Computed values

1. BaNd2Mo4O16 in C2/c, No. 15: DFT (r2SCAN) formation energy -2.73 eV per atom
2. Ba2Eu3Cu2Mn2O12 in I4/mmm, No. 139: r²SCAN+U rigidity modulus 76.0 GPa, modulus of elasticity in tension 192 GPa, Poisson's ratio ν 0.27, density ρ 7.27 g cm⁻³, modulus of hydrostatic compression 133 GPa, universal anisotropy index A^U 0.22
3. Li4PaNp3Te8 in R-3m, No. 166: r²SCAN+rVV10 magnetic polarization J 0.35 T, spin polarization at the Fermi level 100 %
4. Sr2IrP in Amm2: r²SCAN+rVV10 σ_abs/V for a small spherical nanoparticle in water at λ = 400–700 nm 16 μm²/μm³, σ_abs/V for a small spherical nanoparticle in water at λ = 700–1350 nm 4.8 μm²/μm³